Simulation summary

Formula, Symmetry, Method, G_VRH [GPa], Young's modulus (Voigt–Reuss–Hill average) [GPa], Elastic tensor component C11 [GPa], Elastic tensor component C12 [GPa], Elastic tensor component C13 [GPa], Elastic tensor component C33 [GPa]
Pd6AuPt, P4/mmm, PET-MAD-S 1.6 (machine-learned potential), 39.04, 108.7, 196.2, 152.7, 153.3, 201.9